First-principles data

Within LDA, AgGaSTe [I212121] (constrained to the AgInSTe lattice) (remark: doubtful: the gap is so narrow that the bands may be crossed or inverted) is found to have a calculated direct gap Eg,dir of 0.126 eV.